First-principles data

Crystal  Symmetry  Method  Formation energy [eV/atom]
rhombohedral ZrMgN<sub>2</sub>  R-3m  PBE  -1.35
trigonal VNa<sub>2</sub>Se<sub>2</sub>  P-3m1  r²SCAN+rVV10  -1.01
Co7Pt  P-3m1  r²SCAN  -0.02
Au20Te3S7  P2  HSEsol  0.02
tetragonal AlCrBaP<sub>2</sub>  P4<sub>2</sub>/mmc  r²SCAN  -0.87
triclinic NiLi<sub>2</sub>F<sub>4</sub>  P1  HSE06  -2.79
CoCuMn2Sb2  R3m, rhombohedral  r²SCAN  -0.17
cubic AlNi<sub>2</sub>Ge  Fm-3m  PBE  -0.37
YNiAl4Ge2  R-3m  r²SCAN  -0.56
hexagonal SnCuLu  P6<sub>3</sub>mc  PBE  -0.54
rhombohedral Cs<sub>3</sub>OCl  R-3  r²SCAN  -1.56
Zr2Te  P63/mmc  r²SCAN  -0.62
tetragonal PuMn<sub>2</sub>BaO<sub>6</sub>  P4/mmm  r²SCAN+U  -2.71
YInF6  Amm2  r²SCAN  -3.58
orthorhombic Cu<sub>2</sub>Rb<sub>3</sub>Cl<sub>7</sub>  Ccce  r²SCAN+rVV10  -1.59
hexagonal AuRbTe  P6<sub>3</sub>/mmc  PBE  -0.68